Simulation summary

| Formula | Symmetry | System | Method | Result |
|---|---|---|---|---|
| SrAg2GaGe | I4mm | - | DFT (r2SCAN) | lattice constant a 4.526 Å; lattice constant c 10.54 Å |
| TaNbSn4 | I4/mcm | neutral Sn vacancy, 24-atom cell | DFT (PBEsol) | density of states within about 0.4 eV of the Fermi level 0.598 states/eV per atom |
| CsClF2 | R-3m | - | DFT (r2SCAN) | calculated widest gap near the Fermi level 4.092 eV; calculated gap between filled and empty levels 4.092 eV |
| Hf7CrZn4N4 | Cm | - | hybrid DFT (HSE06) | largest spin moment on one atom 2.642 μB |
| potassium perrhenate (KReO4) | I41/a | neutral O self-interstitial, 24-atom cell | hybrid DFT (HSE06) | calculated widest gap near the Fermi level 4.574 eV; calculated gap between filled and empty levels 4.574 eV |
| BaHf3N4 | P63/mmc | Bi replacing Hf (site 2 of 2), 1 in 18 | hybrid DFT (HSE06) | density of states within about 0.4 eV of the Fermi level 0.217 states/eV per atom |
| PbSi4O9 | P-6c2 | - | r²SCAN0 | calculated band gap 5.78 eV |
| Ga7AlN6As2 | P3m1 | Zn replacing Ga (site 4 of 7), 1 in 21 | DFT (r2SCAN) | density of states within about 0.4 eV of the Fermi level 0.080 states/eV per atom |